First-principles data

Formula	Case	Theory	Remark	Adsorption energy before reaction (negative if bound) [eV]	Reaction energy (from the separated reactants to the separated products) [eV]	Reaction energy (from the separated reactants to the separated products, at the best site found) [eV]	Reaction energy (from the separated reactants to the adsorbed products, before desorption) [eV]	Desorption energy of the gaseous product [eV]
α-cristobalite SiO₂(101) with a single-silanol density of 4.9 nm⁻²	reaction O-H* + TiF4 → O-TiF3* + HF (first ligand exchange), simulation cell of area 1.63 nm²	RPBE//r²SCAN+rVV10	not checked against measurements	-0.02	0.46	0.44	0.27	0.19